First-principles data

[r2SCAN+rVV10] short-circuited TiN(111)/Hf₀.₅Zr₀.₅O₂(001)/TiN(111) capacitor with a polar Pca2_1 film and Ti-terminated electrodes, 8 cation planes thick, ordered alloy, rock-salt TiN strained to fit the film, abrupt single-domain model, polarization counted from cubic fluorite, with Zr in place of all the outermost cations at its top interface, polarized away from the top interface, planes counted from the interface that the polarization points away from (remark: not checked against measurements; the film became distorted at an interface): density of states at the Fermi level in cation plane 1 = 0.20 per eV per cation, density of states at the Fermi level in cation plane 2 = 0.016 per eV per cation, density of states at the Fermi level in cation plane 3 = 0.0018 per eV per cation, density of states at the Fermi level in cation plane 4 = 0.00031 per eV per cation, density of states at the Fermi level in cation plane 5 = 0.0012 per eV per cation, density of states at the Fermi level in cation plane 6 = 0.014 per eV per cation